{"formula": "Y6AlN7", "sg": "C2/m", "xc": "GGA-PBE", "density [g/cm³]": 5.570, "mean distance to the nearest neighbour [Å]": 2.333, "lattice constant a [Å]": 10.74, "lattice constant b [Å]": 4.862, "lattice constant c [Å]": 7.593, "β of the conventional cell [°]": 98.17}
{"formula": "LiSbZr₂O₆", "sg": "C2/m, monoclinic", "xc": "GGA-PBEsol", "density [g/cm³]": 4.176, "mean distance to the nearest neighbour [Å]": 2.006, "lattice constant a [Å]": 19.47, "lattice constant b [Å]": 3.440, "lattice constant c [Å]": 12.78, "β of the conventional cell [°]": 130.8}